NiMn₂FeO₆ (nickel manganese iron oxide) [R3], transition: Curie by r²SCAN linear response, mean field => mean-field Curie temperature from linear-response theory 754 K